DFT results

Q: What does revTPSS give for Hg4SSe2Te in No. 123 (at the lattice parameters of Pb4SSe2Te)?
A: The density of states within about 0.2 eV of the Fermi level is 0.717 states/eV per atom.

Task: estimate the vdW-DF-cx result for Bi2PbZn in No. 122.
Answer: density of states within about 0.2 eV of the Fermi level 0.219 states/eV per atom

Q: What does r2SCAN+SOC give for AlOsMoLi in No. 216 (biaxially strained by +2.4% in the (001) plane, cell otherwise fixed)?
A: The density of states within about 0.2 eV of the Fermi level is 0.108 states/eV per atom, the energy relative to the unstrained cell is 20.64 meV/atom and the mean in-plane stress, positive in tension is 9.498 GPa.

Q: What does r2SCAN meta-GGA give for AlGaPt2Zr2 in No. 187?
A: The density of states within about 0.2 eV of the Fermi level is 0.567 states/eV per atom, the Drude plasma energy (mean over directions) is 5.489 eV, the Drude plasma energy (in the basal plane) is 3.664 eV, the Drude plasma energy (along c) is 7.971 eV, the resistivity times mean free path, ρλ (mean over directions) is 9.916 10⁻¹⁶ Ω m² and the resistivity times mean free path, ρλ (in the basal plane) is 22.16 10⁻¹⁶ Ω m².